Mn3Ni2O8 (space group R-3m, No. 166) by r2SCAN+U -> computed band gap Eg 2.3 eV
Ca3BN3 (space group P4/mmm, No. 123) by HSE06 -> computed band gap Eg 1.4 eV
CsCl-type AlPt by G₀W₀@r2SCAN -> hot-electron lifetime at 2 eV (G0W0) 11.9 fs, electron λ_inel (2 eV, G₀W₀) 11.3 nm, electron λ_inel (5 eV, G₀W₀) 4.2 nm, hot-hole lifetime at 2 eV (G0W0) 5.7 fs, hot-hole inelastic mean free path λh at 2 eV from one-shot GW 5.4 nm
GaTiO3 (space group P-3) by r2SCAN -> ρ_calc 4.10 g cm⁻³, signed distance to the hull of all other phases (positive above) 36 meV/atom, cohesive energy per atom 5.88 eV/atom